When Ru(0001) under a methylated silica monolayer that faces it with 2 metal-bound oxygens and 2 hydroxyl groups per Si8O12 cell (simplified model of a low-permittivity dielectric) is calculated with RPBE+D4 (remark: not checked against measurements; an idealized interface; its dispersion energy is unsure), the energy gained as the hydroxylated monolayer bonds to the metal and releases H2 (positive if favorable) is 0.606 J/m².